Calculated properties

r2SCAN on r2SCAN+rVV10 geometries gives reacted HNMe2 (turned into C2H8N (with H from the slab, with no bond to the surface)) on am-SiO2 with a surface OH concentration of 4.1 per nm² (adsorbed at a surface density of 0.69 × 10¹⁴ per cm²) (remark: one small patch, and a learned potential made the glass; the surface is metastable, as it has a lower form; other products may be lower) a vacuum level with the adsorbate relative to that of the adsorbate-free surface of -0.49 eV.